| formula | symmetry | case | theory | remark | result |
|---|---|---|---|---|---|
| Pb2CdSe3 | P-3m1 | - | MACE-MPA-0 (machine-learned potential) | - | average volume per atom 27.8 Å^3/atom |
| HfNbO4 | P-4m2 | at the lattice parameters of HfTiO4 | DFT-LDA | - | density of states within about 0.2 eV of the Fermi energy 0.677 states/eV per atom |
| LiBSiSe4 | I-4 | - | SevenNet-l3i5 (machine-learned potential) | - | c44 23.94 GPa; Poisson's ratio ν_H in the Hill approximation 0.257; speed of sound (longitudinal, polycrystalline) 3.749 km/s; aggregate shear-wave velocity V_S 2.145 km/s; Debye temperature (elastic) 250.9 K |
| HfTiSi2 | Cmmm | - | PBEsol+SOC | doubtful | avg. Fermi velocity v_F 3.986 10⁵ m/s |
| ScInGaN3 | P3m1 | +2.25% uniaxial strain along [1-100], other dimensions held | DFT (PBE) | - | elastic strain energy 4.851 meV/atom; applied uniaxial stress (σ > 0 for tension) 5.003 GPa |
| NaYGe2O6 | P4/mmm | at 8 GPa | DFT (PBEsol) | doubtful | theoretical band gap 1.48 eV |
| Y2Sc2AlInN6 | P2/m | -4.5% biaxial strain parallel to (001) | DFT-LDA | - | theoretical band gap 0.26 eV |
| Hf3SiO8 | P2/m | 4 GPa | HSE06@PBE | - | theoretical band gap 4.93 eV |